DFT results

DFT (PBEsol) predicts that defect-free fcc Cu (pulled normal to (117) at 0 K with the lateral lattice held and no shear, in its smallest cell, which allows no slip, tension positive) has a σnn(ε = 33.75%) of 26.4 GPa, a σnn(ε = 34.5%) of 26.4 GPa, a σnn(ε = 36%) of 26.3 GPa, a σnn(ε = 39%) of 26.2 GPa and a σnn(ε = 42%) of 25.8 GPa.

HSE06 on r2SCAN geometries gives a Ga atom (bonded to 6 O; 3.39 Å from the defect) at an O vacancy (charge +2; the missing O was bonded to 4 In; nearest metals In at 2.5 Å, In at 2.6 Å, In at 2.7 Å, In at 2.8 Å and Ga at 2.9 Å) in amorphous indium gallium oxide with an atomic In:Ga ratio of 3:1 (remark: such values missed their lab check; a learned potential made the glass) a ⁷¹Ga quadrupole coupling constant (C_Q) of 12.6 MHz.